{"formula": "LiBaPuO5", "sg": "C2/c", "xc": "r2SCAN shifted to the HSE06 gap", "refractive index at 589 nm in a direction 31° from the a axis": 2.15, "refractive index along the b axis at 589 nm": 2.16, "principal index of refraction at λ = 589 nm with vibration direction 54° from c": 2.20}
{"formula": "orthorhombic K2NpF6", "sg": "Immm", "xc": "r2SCAN", "Np-site μ_spin magnitude (incl. SOC) [Bohr magnetons]": 2.49, "total spin magnetic moment with spin-orbit coupling [μB per formula unit]": 2.89}
{"formula": "tetragonal TiCr2Mn3", "sg": "P4/mmm", "xc": "r2SCAN", "magnetisation μ0M [T]": 0.34, "spin polarization P at the Fermi energy [%]": 3}
{"formula": "monoclinic Tl3PmSm2S6", "sg": "C2/m", "xc": "HSE06", "remark": "4f levels left out", "calculated VBM–CBM gap [eV]": 2.18}
{"formula": "orthorhombic La2RuGe3", "sg": "Fmmm", "xc": "r2SCAN", "real part of the relative permittivity at 633 nm": 4.2, "imaginary part of the dielectric constant at a wavelength of 633 nm": 17}
{"formula": "orthorhombic Y4AlSn3", "sg": "Pmm2", "xc": "r2SCAN", "interband ε2 at 3 eV": 12, "interband ε2 at 5 eV": 10}
{"formula": "orthorhombic Sr2SiSe4", "sg": "Ama2", "xc": "r2SCAN+rVV10", "Bader volume averaged over Sr sites [Å^3]": 20.1, "Bader volume averaged over Si sites [Å^3]": 8.2, "Bader volume averaged over Se sites [Å^3]": 37.3}
{"formula": "monoclinic La2ZnSi2", "sg": "C2/m", "xc": "r2SCAN", "formation energy per atom [eV/atom]": -0.72}
{"formula": "Tl2Pd3PtS6", "sg": "P-3m1", "xc": "HSE06", "calculated VBM–CBM gap [eV]": 1.48}
{"formula": "triclinic Ca2CrWO6", "sg": "P-1", "xc": "HSE06", "calculated VBM–CBM gap [eV]": 0.96}
{"formula": "orthorhombic Cr2IrPt", "sg": "Pmm2", "xc": "r2SCAN", "3d orbital population per Cr atom (occupied states)": 4.9, "normalized first moment of the occupied Cr 3d projected density of states about EF [eV]": -2.15, "5d orbital population per Ir atom (occupied states)": 8.0, "normalized first moment of the occupied Ir 5d projected density of states about EF [eV]": -3.13, "5d orbital population per Pt atom (occupied states)": 8.9, "normalized first moment of the occupied Pt 5d projected density of states about EF [eV]": -4.21}
{"formula": "monoclinic Ba2Mn2PO3F7", "sg": "P21/c", "xc": "r2SCAN+U", "Pugh's ductility index (B/G)": 2.46, "longitudinal sound velocity [km/s]": 4.47, "transverse sound velocity [km/s]": 2.29, "average acoustic velocity [km/s]": 2.57, "Debye temperature [K]": 311, "minimum lattice thermal conductivity κ_min [W/(m K)]": 0.83}